{"formula": "BaGaSiH", "sg": "P3m1, #156", "xc": "DFT (r2SCAN)", "energy above the ground-state hull [meV atom⁻¹]": 0.0, "E_coh per atom [eV atom⁻¹]": 3.50, "ρ [g/cm^3]": 4.72}